RbHg2ScTe4 (I222)
functional: MGGAC
electron band mass: 0.70 mₑ

SrCaTi4O10 (No. 1), (100) biaxial strain, ε = -1%
functional: PET-MAD-S 1.6 (machine-learned potential)
atomic volume: 12.8 Å³/atom